DFT results

formula	space group	functional	formation energy [eV per atom]
CdPbSe2	P4/mmm, No. 123	PBEsol	-0.45
Nb3Ir	Pm-3n	PBEsol	-0.44